DFT results

r2SCAN predicts that a regular As-As bond with added NH near the interface of Al2O3 on As-terminated In0.5Ga0.5As(001) (1.2 Å inside the In0.5Ga0.5As from interface 1, where its top As-terminated (001) surface meets Al2O3) (remark: one site in one model; shallow levels aren't counted; a lower structure may be missing; includes a wider rearrangement of the stack) has a lowest-energy charge state over the entire In0.5Ga0.5As bandgap of 0.00 e.
PBEsol ΔSCF on r²SCAN+rVV10 geometries predicts that a Cl atom (bonded to Mo; accepting an H bond from O) of intact adsorbed MoO2Cl2 on hydroxylated hexagonal La2O3(0001) (10.0 OH/nm²) (surface coverage 0.83 nm⁻²) (remark: its lab check passed, but had no case like this; one of several forms of this termination; the surface is metastable, as it has a lower form; partly dissociated, with a bond stretched by over 18%; a bond of the surface opens; a little less sure, as it converged slowly) has a BE(Cl 2p3/2) relative to E_vac of the surface prior to adsorption (single-line experimental calibration) of 202.15 eV.
r²SCAN on HSE06 geometries gives Ta on Ge's site in diamond-cubic Ge in Fd-3m (at the measured lattice, charge -1, spin 1, about Td symmetry, nucleus: Ge with 3 Ge at 2.44 Å and 1 Ta at 2.52 Å, 2.52 Å from the atom with the most spin, mean of 4 alike) (remark: the isotropic part lacks core polarization) a ⁷³Ge Fermi contact hyperfine interaction of 12.7 MHz and a ⁷³Ge axial hyperfine parameter b (defined by A∥ = a + 2b) of 0.31 MHz.
LAK on r²SCAN geometries predicts that GaAlAs2:Mg (P-4m2, [Mg] = 3.4×10²⁰ cm⁻³, 3.12% of Ga sites) (ordered alloy, periodically repeated neutral dopants, lattice constants fixed at the undoped r2SCAN values, no SOC) (remark: not checked against measurements) has a dopant scattering strength for holes 0.17 eV from the band edge at scattering vector 0.48 Å⁻¹, as rms matrix element times cell volume of 36 eV Å³.
r²SCAN+rVV10 on rev-vdW-DF2 geometries predicts that an ordered monolayer of the phosphonic acid C18H39O3P (R-PO(OH)2 → RPO3H* + ½ H2, R = octadecyl) on bare Nb(110) substrate (remark: this kind of calculation missed its lab check) has a most stable coverage by energy per molecule (among 3.72, 4.34 and 5.21) of 3.72 molecules/nm².
harmonic transition-state theory on r²SCAN+rVV10//rev-vdW-DF2 gives the reaction (CH3)3CNH2* → CH3C(CH2)(CH3)NH2* + H* on Mo(110) precovered with 1.7 C6H6 per nm² (1.75 nm² cell) (remark: the same calculation in rev-vdW-DF2 missed its lab check on clean surfaces' barriers; any barrier to entering the layer is left out; may be too fast, as any rise to the separated fragments isn't counted) a log10 of the reactive sticking coefficient at 300 °C, neglecting site blocking by the layer of 0.0.
rev-vdW-DF2 gives an ordered monolayer of the phosphonic acid C11H23O3P (R-PO(OH)2 → RPO3H* + H*, R = undec-10-enyl, H* on a surface anion) on bare monoclinic ZrO2(-111) (2.25 molecules per nm², 1 per cell) (remark: this kind of calculation missed its lab check; protons moved, so the layer isn't quite the equation's product) a coating thickness t (highest atom of the surface before coating to highest atom of the monolayer, H ignored) of 8.2 Å.
LAK on r²SCAN geometries predicts that an O atom (bonded to 4 Zn; 3.90 Å from the defect) at interstitial H (charge +1; as a hydroxyl; nearest metals Zn at 2.3 Å, Zn at 2.4 Å, Zn at 2.5 Å, Zn at 2.5 Å and Zn at 2.8 Å) in amorphous In-Zn-O with In:Zn = 1:5 (remark: such values missed their lab check; a learned potential made the glass) has a NQCC C_Q for ¹⁷O of -2.01 MHz.